DFT results

Task: estimate the r2SCAN+rVV10 result for the reaction H(g) → H(surface) on initially clean Au(100) after adsorption of 3.0 H atoms per nm² (1.34 nm² supercell) (remark: this method missed its lab check).
Answer: mean reaction energy (from zero up to this coverage) -2.35 eV

Task: estimate the r2SCAN+rVV10 result for the reaction Br(g) → Br(surface) on initially clean Pd(111) after adsorption of 1.3 Br atoms per nm² (0.79 nm² supercell) (remark: this method missed its lab check; its electronic state is in doubt; r2SCAN+rVV10's magnetism here may be an artefact).
Answer: mean reaction energy (from zero up to this coverage) -3.31 eV

Q: What does rev-vdW-DF2//r2SCAN+rVV10 give for the reaction Cl(surface) + HF(g) → F(surface) + HCl(g) on (2×1)-reconstructed Ge(100) with one Cl on every dimer atom after Cl→F exchange of 1.6 per nm² (1.28 nm² supercell) (remark: r2SCAN+rVV10 missed its lab check on metals)?
A: The mean reaction energy (from zero up to this coverage) is 0.38 eV and the mean reaction energy (from 0.8 per nm² up to this coverage) is 0.36 eV.

Q: What does RPA@PBEsol//r2SCAN+rVV10 give for the reaction 1/2 H2(g) → H(surface) on H-terminated 4H-SiC(000-1) (one H per top C atom) after adsorption of 12.2 H per nm² (0.98 nm² supercell) (remark: r2SCAN+rVV10 missed its lab check on metals; a rebuilt layer, which a real surface needn't reach; on the hexagonally stacked one of this polytype's two terraces)?
A: The mean reaction energy (from zero up to this coverage) is 0.13 eV.

Task: estimate the r2SCAN+rVV10 result for the reaction HBr(g) → HBr(surface, split or whole) on SrTiO3(001) (tetragonal, SrO-terminated), bare before adsorption of 2.5 HBr per nm² (1.21 nm² supercell) (remark: not checked against measurements).
Answer: mean reaction energy (from zero up to this coverage) -2.58 eV and mean reaction energy (from 0.8 per nm² up to this coverage) -2.44 eV